Calculated properties

1. CeNi$_2$Si$_2$ (No. 139): r2SCAN ρ$_{calc}$ 6.78 g/cm3, signed distance to the hull of all other phases (positive above) 15 meV/atom, atomization energy per atom 5.33 eV atom⁻¹, electronic DOS g(E$_F$) 0.75 per eV per atom
2. Ba$_5$ScO$_6$ (No. 12): r2SCAN ρ$_{calc}$ 6.10 g/cm3, signed distance to the hull of all other phases (positive above) 100 meV/atom, atomization energy per atom 5.41 eV atom⁻¹, electronic DOS g(E$_F$) 0.15 per eV per atom
3. Mn$_3$Ga$_4$ (No. 12): r2SCAN ρ$_{calc}$ 6.78 g/cm3, signed distance to the hull of all other phases (positive above) 65 meV/atom, atomization energy per atom 3.15 eV atom⁻¹, electronic DOS g(E$_F$) 0.41 per eV per atom
4. Mg$_7$Cd$_{16}$Zn$_8$VSe$_{32}$ (No. 1): r²SCAN+rVV10 ρ$_{calc}$ 5.03 g/cm3, signed distance to the hull of all other phases (positive above) 30 meV/atom, atomization energy per atom 3.07 eV atom⁻¹